crystal; space group; system; functional; remark; result; measured
titanium dioxide(B); -; (100) surface, film 17.6 angstroms in thickness; DFT (PBEsol); -; calculated band-gap energy 2.70 eV; TiO2 (TiO2 (B), C2/m): band gap 3.0 eV (n-type)
Na2 P1 S3; C2/m; (110) surface, film 11.1 angstroms in thickness; DFT (PBEsol); -; surface energy γ 0.18 J m⁻²; -
Si3 Ti1 V4; I4/mcm; (101) surface, film 6.3 angstroms in thickness; DFT (PBE); -; DOS near E_F (about ±0.2 eV) 1.028 states/eV per atom; -
S3 Se2 Zn5; Cm; Ga at the Zn position (site 3 of 5), dopant: Ga, 6.67%; DFT (PBEsol); doubtful: the moment doesn't fit the electron count, so bands are partly filled on this k-mesh; "net magnetic moment of the simulation cell (spin only) 0.577 μ_B; highest spin magnetic moment among all atomic sites 0.125 μ_B"; -
Ge3 N16 Si9; P1; neutral antisite Ge on the Si sublattice (site 4 of 9), 28 atoms per supercell, pure elements as reference; MACE-MPA-0 (machine-learned potential); -; formation energy E_f 2.55 eV; -
MnP-type platinum monogermanide; Pnma; (001) surface, film 12.2 angstroms in thickness; DFT (PBEsol); -; DOS near E_F (about ±0.2 eV) 0.354 states/eV per atom; -
Mg5ZnO6; P-4m2; -; DFT (PBE); -; cell volume per atom 14.9 Å3/atom; -
Hf1 O4 Zr1; Pmmn; (010) surface, film 3.5 angstroms in thickness; DFT (PBE); -; electron affinity χ 2.59 eV; -
GeSi3O8; Cmmm; neutral Si vacancy (site 2 of 2), 24-atom cell; revPBE+D3(BJ); doubtful: the moment doesn't fit the electron count, so bands are partly filled on this k-mesh; "net magnetic moment of the simulation cell (spin only) 3.095 μ_B; highest spin magnetic moment among all atomic sites 0.496 μ_B"; -
WMoCuAl5; P4/mmm; Co substituting for Cu, 1 in 4; DFT (PBE); -; "cell parameter a 3.783 angstrom; c-axis lattice parameter 8.249 angstrom; avg. dopant–NN distance (12 neighbors) 2.702 angstrom; volume change per atom -0.186 %"; -
C4 Si3 Ti1; P-43m; -; DFT (PBEsol); -; "harmonic average of the effective mass of holes over crystal directions 1.044 mₑ; modulus of rigidity (Hill average) 109.1 GPa; Hill Young's modulus E_H 277.8 GPa; highest Γ-point phonon frequency of the simulation cell 808.9 cm-1; ΔH_mix relative to SiC (F-43m) and TiC (F-43m) 122.0 meV per atom; Hill-averaged Poisson ratio 0.273"; -
Cs1 H2 Na1 O2; Pm; -; DFT (PBE); -; "cell parameter a 4.677 angstrom; unit cell dimension b 4.223 angstrom; c-axis lattice parameter 6.447 angstrom"; -
eta-AuSn4; Ccce; -; DFT (PBE); -; DOS near E_F (about ±0.2 eV) 0.456 states/eV per atom; -
Cu1 F8 Rh1; Imm2; (100) surface, film 6.2 angstroms in thickness; DFT-LDA; -; magnetic moment per atom 0.18 μB/atom; -
Al4 Ga4 Ge1 O20 Si3; P1; -; r2SCAN meta-GGA; -; calculated band-gap energy 4.47 eV; -
N2 Nb1 Ta1; Pmma; neutral N interstitial, simulation box of 32 atoms; DFT (PBE); -; maximum host-atom displacement Δr_max 0.658 angstrom; -